{"compound": "MoAu3", "space_group": "I4/mmm", "method": "r²SCAN", "heat of formation [eV/atom]": 0.3}
{"compound": "Bi3PTe6", "space_group": "R3m", "method": "r2SCAN+rVV10", "heat of formation [eV/atom]": -0.1}